Calculated properties

When a neutral Ge monovacancy (site 3 of 3) in Ge5Si2C (space group #35) (pure-element reservoirs, 32-atom supercell) is calculated with r²SCAN+SOC (remark: doubtful: it includes the strain energy of another functional's geometry), the formation energy is 1.9 eV. We ran WC on Pt3Ni2Co2Mn (space group #8) and found that its magnetic moment is 1.2 μB per atom. We ran WC on a (1 0 1)-oriented surface of La4CaN4 (space group #87) (8.9 Å thick film) (remark: doubtful: it includes the strain energy of another functional's geometry) and found that its surface energy is 0.7 J/m². We ran r²SCAN+SOC on neutral antisite S on the Tl sublattice in TlFe2S2 (space group #139) (supercell of 25 atoms) and found that its density of states within about 0.4 eV of the Fermi level is 0.405 states/eV per atom. When CuPd2Ni2 (space group #63) is calculated with hybrid DFT (HSE06) (remark: doubtful: the cell isn't fully relaxed), the density of states within about 0.4 eV of the Fermi level is 0.285 states/eV per atom, the spin polarisation near the Fermi level is -26.30 % and the largest spin moment on one atom is 0.996 μB. We ran HISS on a (1 0 0)-oriented surface of InCu3Se4 (space group #121) (14.0 Å thick film) and found that its density of states within about 0.2 eV of the Fermi level is 0.454 states/eV per atom. We ran DFT (LDA) on a neutral Te monovacancy in TeSe2 (space group #5) (in the tellurium-rich limit, using a cell of 24 atoms) (remark: doubtful: it includes the strain energy of another functional's geometry) and found that its formation energy is 1.6 eV. When Mn incorporated on the vanadium sublattice in MoVTi2C4 (space group #160) (1 out of 4) is calculated with DFT (r2SCAN), the substitution energy is 1.4 eV. We ran r²SCAN+SOC on Zr incorporated on the Hf sublattice (site 2 of 3) in TaHf3N4 (space group #25) (1 out of 12) and found that its density of states within about 0.4 eV of the Fermi level is 0.310 states/eV per atom. When S incorporated on the Te sublattice (site 2 of 2) in Ga2InTeSe2 (space group #156) (1 out of 8) is calculated with PET-OMat-S+D3(BJ) (machine-learned potential), the substitution energy is -0.8 eV. We ran DFT-PBEsol on the (100) surface of In5PAs2Sb2 (space group Imm2) (8.8 Å film) and found that its electron affinity is 4.0 eV. We ran DFT (r2SCAN) on the (110) surface of TiMn2Al (space group Fm-3m) (8.3 Å film) (remark: doubtful) and found that its work function is 4.2 eV.